DFT results

Within r²SCAN ΔSCF, an In atom (with a share of the trapped electrons; neighbours O at 2.09, 2.22, 2.32 and 2.33 Å; nearest metal Zn at 2.49 Å; 3.37 Å from the defect) at interstitial H (charge -1; as a hydroxyl; nearest metals Ga at 2.3 Å, Zn at 2.5 Å, Zn at 2.6 Å, In at 3.0 Å and Zn at 3.1 Å) in amorphous InGaZnO4 generated with a cooling rate of 3 K/ps (remark: not checked against measurements; a learned potential made the glass; it may ionize in a larger cell; metals trap two of the electrons, and in HSE06 such forms are almost never as stable as charge +1; without the cell's charged background, about 0.2 eV higher per unit of positive charge) is found to have an In 3d binding energy relative to the average for indium in the defect-free film of -0.58 eV.